Calculated properties

Q: What does r2SCAN + T-matrix and Boltzmann transport give for a substitutional Mo impurity at the Al site in w-AlN (charge +3, no free-carrier scattering, averaged over directions) (remark: this method missed its lab check on dopants that give free carriers; the defect's scattering is probably a little low)?
A: The threshold defect concentration (lowering the lattice thermal conductivity at 300 K by 10%) is 3.2e+18 cm⁻³ and the threshold defect concentration (lowering the lattice thermal conductivity at 300 K by 50%) is 4.3e+19 cm⁻³.